Simulation summary

compound  system  functional  shortest F–Ru bond length between adsorbate and surface [angstrom]
atomic F adsorbed on Ru(0001) precovered with 3.9 O per nm²  1.02 nm² cell  rev-vdW-DF2  1.93